Computed values

At the PET-MAD-S 1.6 (machine-learned potential) level, Li2AgAsSe2S2 [Fmm2] shows a bulk modulus of 36 GPa.

According to MACE-MPA-0 (machine-learned potential), Ba2PtNi [R3m] has a bulk modulus of 17 GPa.

According to PET-OMat-S (machine-learned potential), Sr4Sb2N [I4/mmm] has a bulk modulus of 38 GPa.

According to PET-OMat-S (machine-learned potential), V4CrIr5 [P4/mmm] has a bulk modulus of 248 GPa.

According to MACE-MPA-0+D3(BJ) (machine-learned potential), SnWMoS6 [Cm] has a bulk modulus of 49 GPa.

According to MACE-MPA-0 (machine-learned potential), NaSi5Ge [Cmc21] (remark: doubtful: it relaxed to a cell whose proportions differ from the given one's by over 8%) has a bulk modulus of 62 GPa.

According to r2SCAN, B2 ScAl has a bulk modulus of 82 GPa.

According to PET-OMAD-S (machine-learned potential), Rh4Zn3Sb [I4/mmm] has a bulk modulus of 182 GPa.

At the PBEsol level, CsK2I3 [I4/mmm] shows a bulk modulus of 11 GPa.

At the SevenNet-0 (machine-learned potential) level, Co6BSn2 [Fm-3m] shows a bulk modulus of 197 GPa.

According to PBEsol, Li3Ba3SbBi2 [P-62m] has a bulk modulus of 30 GPa.

At the MACE-MPA-0 (machine-learned potential) level, BaLaAu2Zn2 [P-3m1] shows a bulk modulus of 46 GPa.

At the rVV10 level, Bi2S2Te [R-3m] shows a bulk modulus of 37 GPa.

At the MACE-MPA-0 (machine-learned potential) level, TaTe2Se2 [Pma2] shows a bulk modulus of 35 GPa.

According to PBEsol, Ir5In3 [Cmmm] has a bulk modulus of 233 GPa.

At the PBEsol level, Mg2Ni3As [P63/mmc] shows a bulk modulus of 133 GPa.

According to MACE-MPA-0 (machine-learned potential), Cu2InGa3Te8 [F222] has a bulk modulus of 26 GPa.

At the MACE-MPA-0 (machine-learned potential) level, HfNb3In2 [P1] shows a bulk modulus of 125 GPa.

According to SevenNet-l3i5 (machine-learned potential), CaPt3Si [I4mm] has a bulk modulus of 136 GPa.

According to MACE-MPA-0+D3(BJ) (machine-learned potential), NaAgZnSnS4 [I-4] has a bulk modulus of 50 GPa.

At the PET-OMat-S (machine-learned potential) level, Pb3SnSSe3 [Cm] shows a bulk modulus of 35 GPa.

According to HSE06, Sc2BiSe [C2/m] has a bulk modulus of 75 GPa.

According to PET-OMAD-S (machine-learned potential), La2AuAl6Ge4 [R-3m] has a bulk modulus of 76 GPa.

At the CHGNet 0.3.0+D3(BJ) (machine-learned potential) level, MgMoF6 [C2/m] shows a bulk modulus of 21 GPa.